Simulation summary

When tetragonal (P42/nmc) Hf0.5Zr0.5O2 with N on 3.12% of the anion sites and compensating vacancies on 1.56% of the O sites (clamped to the polar phase's (001) plane at -2% biaxial strain, in its own lowest orientation, one quasi-random Hf16Zr16O61N2 cell) is calculated with r²SCAN (remark: not checked against measurements; the tetragonal cell has distorted in this method), the smallest of the three pseudocubic lattice parameters is 4.952 Å, the b<sub>pc</sub> (a<sub>pc</sub> ≤ b<sub>pc</sub> ≤ c<sub>pc</sub>) is 5.152 Å and the long-axis lattice parameter of the pseudocubic cell is 5.157 Å.
When the reaction In-O + NH3 → In-NH2 + H-O of one molecule with one In-O bond in amorphous InGaZnO4 (at one 2.12 Å bond picked for a low transition state, with the attacked In bonded to 6 O, and the leaving O to 1 Zn and 2 In at angles of 116° and 138° to the bond) is calculated with rev-vdW-DF2 on r²SCAN+rVV10 geometries (remark: barely checked against measurements; a learned potential made the glass; other bonds change too; probably about 0.2 eV too low, to judge by coupled cluster on molecules; the search is unsure in glasses with a metal; includes the molecule's move from another atom, where it may react more easily), the reaction barrier measured from the molecule's most stable state beside the bond is 0.53 eV.